{"compound": "VPt", "space_group": "Pmma", "method": "r2SCAN", "⟨V_Bader⟩(V) [Å³]": 9.8, "⟨V_Bader⟩(Pt) [Å³]": 18.8}
{"compound": "VNi2Al3", "space_group": "P4/mmm", "method": "r2SCAN", "⟨V_Bader⟩(V) [Å³]": 14.2, "⟨V_Bader⟩(Ni) [Å³]": 18.2, "⟨V_Bader⟩(Al) [Å³]": 8.6}
{"compound": "KNiAsO4", "space_group": "R-3", "method": "r²SCAN+U", "⟨V_Bader⟩(K) [Å³]": 20.1, "⟨V_Bader⟩(Ni) [Å³]": 8.5, "⟨V_Bader⟩(As) [Å³]": 7.7, "⟨V_Bader⟩(O) [Å³]": 14.8}
{"compound": "tetragonal LaIrGe₃", "space_group": "I4mm", "method": "r2SCAN", "⟨V_Bader⟩(La) [Å³]": 21.6, "⟨V_Bader⟩(Ir) [Å³]": 23.3, "⟨V_Bader⟩(Ge) [Å³]": 18.4}
{"compound": "orthorhombic TiVCo", "space_group": "Cmcm", "method": "r2SCAN", "⟨V_Bader⟩(Ti) [Å³]": 10.2, "⟨V_Bader⟩(V) [Å³]": 13.0, "⟨V_Bader⟩(Co) [Å³]": 16.7}
{"compound": "triclinic C₁₀H₆Br₂O₂S₃", "space_group": "P-1", "method": "r²SCAN+rVV10", "⟨V_Bader⟩(C) [Å³]": 10.1, "⟨V_Bader⟩(H) [Å³]": 6.0, "⟨V_Bader⟩(O) [Å³]": 18.3, "⟨V_Bader⟩(S) [Å³]": 18.7, "⟨V_Bader⟩(Br) [Å³]": 35.2}
{"compound": "monoclinic Mg₆AgIn₂", "space_group": "C2/m", "method": "r2SCAN", "⟨V_Bader⟩(Mg) [Å³]": 11.4, "⟨V_Bader⟩(Ag) [Å³]": 32.2, "⟨V_Bader⟩(In) [Å³]": 46.3}
{"compound": "tetragonal Ni₆SiAs", "space_group": "P4/mmm", "method": "r2SCAN", "⟨V_Bader⟩(Ni) [Å³]": 10.3, "⟨V_Bader⟩(Si) [Å³]": 10.8, "⟨V_Bader⟩(As) [Å³]": 13.8}
{"compound": "Rb4ScPa3Te8", "space_group": "R-3m", "method": "r²SCAN+rVV10", "⟨V_Bader⟩(Rb) [Å³]": 29.4, "⟨V_Bader⟩(Sc) [Å³]": 12.7, "⟨V_Bader⟩(Pa) [Å³]": 24.7, "⟨V_Bader⟩(Te) [Å³]": 47.0}
{"compound": "rhombohedral Li₄AmSb₂", "space_group": "R-3m", "method": "r2SCAN", "⟨V_Bader⟩(Li) [Å³]": 4.1, "⟨V_Bader⟩(Am) [Å³]": 26.4, "⟨V_Bader⟩(Sb) [Å³]": 56.5}
{"compound": "orthorhombic La₃ZnO", "space_group": "Imma", "method": "r²SCAN+rVV10", "⟨V_Bader⟩(La) [Å³]": 26.3, "⟨V_Bader⟩(Zn) [Å³]": 33.1, "⟨V_Bader⟩(O) [Å³]": 12.2}
{"compound": "cubic CaY₁₂Ni₆", "space_group": "Im-3", "method": "r2SCAN", "⟨V_Bader⟩(Ca) [Å³]": 19.8, "⟨V_Bader⟩(Y) [Å³]": 25.4, "⟨V_Bader⟩(Ni) [Å³]": 27.7}
{"compound": "tetragonal CuAuGa₂Se₄", "space_group": "I-42m", "method": "r2SCAN", "⟨V_Bader⟩(Cu) [Å³]": 15.2, "⟨V_Bader⟩(Au) [Å³]": 26.4, "⟨V_Bader⟩(Ga) [Å³]": 15.2, "⟨V_Bader⟩(Se) [Å³]": 28.3}
{"compound": "orthorhombic Ca₂NiRhGa", "space_group": "Imm2", "method": "r2SCAN", "⟨V_Bader⟩(Ca) [Å³]": 14.2, "⟨V_Bader⟩(Ni) [Å³]": 21.4, "⟨V_Bader⟩(Rh) [Å³]": 27.5, "⟨V_Bader⟩(Ga) [Å³]": 21.4}
{"compound": "hexagonal close-packed zinc metal", "method": "r2SCAN", "⟨V_Bader⟩(Zn) [Å³]": 14.3}
{"compound": "Zr2GaC", "space_group": "P63/mmc", "method": "r2SCAN", "⟨V_Bader⟩(Zr) [Å³]": 14.0, "⟨V_Bader⟩(Ga) [Å³]": 25.3, "⟨V_Bader⟩(C) [Å³]": 14.7}
{"compound": "cubic BaPd₄F₁₂", "space_group": "Im-3m", "method": "r2SCAN", "⟨V_Bader⟩(Ba) [Å³]": 21.4, "⟨V_Bader⟩(Pd) [Å³]": 13.5, "⟨V_Bader⟩(F) [Å³]": 14.4}
{"compound": "rhombohedral K₃Y₃TiS₈", "space_group": "R-3m", "method": "r²SCAN+rVV10", "⟨V_Bader⟩(K) [Å³]": 21.1, "⟨V_Bader⟩(Y) [Å³]": 14.4, "⟨V_Bader⟩(Ti) [Å³]": 9.3, "⟨V_Bader⟩(S) [Å³]": 32.6}
{"compound": "trigonal YbRe₂O₈", "space_group": "P-3m1", "method": "r²SCAN+rVV10", "⟨V_Bader⟩(Yb) [Å³]": 14.1, "⟨V_Bader⟩(Re) [Å³]": 11.4, "⟨V_Bader⟩(O) [Å³]": 16.1}
{"compound": "CaLa2N", "space_group": "R-3m", "method": "r²SCAN+rVV10", "⟨V_Bader⟩(Ca) [Å³]": 31.5, "⟨V_Bader⟩(La) [Å³]": 32.7, "⟨V_Bader⟩(N) [Å³]": 15.8}
{"compound": "cubic MoMn₄Ga", "space_group": "F-43m", "method": "r2SCAN", "⟨V_Bader⟩(Mo) [Å³]": 16.3, "⟨V_Bader⟩(Mn) [Å³]": 11.7, "⟨V_Bader⟩(Ga) [Å³]": 14.1}
{"compound": "monoclinic BaEr₄Si₅O₁₇", "space_group": "P2₁/m", "method": "r2SCAN", "⟨V_Bader⟩(Ba) [Å³]": 24.9, "⟨V_Bader⟩(Er) [Å³]": 13.0, "⟨V_Bader⟩(Si) [Å³]": 2.8, "⟨V_Bader⟩(O) [Å³]": 15.5}
{"compound": "K2WO2F4", "space_group": "C2/m", "method": "r2SCAN", "⟨V_Bader⟩(K) [Å³]": 18.8, "⟨V_Bader⟩(W) [Å³]": 8.6, "⟨V_Bader⟩(O) [Å³]": 16.5, "⟨V_Bader⟩(F) [Å³]": 14.2}
{"compound": "orthorhombic Sr₄BiS₂", "space_group": "Cmcm", "method": "r²SCAN+rVV10", "⟨V_Bader⟩(Sr) [Å³]": 22.0, "⟨V_Bader⟩(Bi) [Å³]": 61.0, "⟨V_Bader⟩(S) [Å³]": 37.3}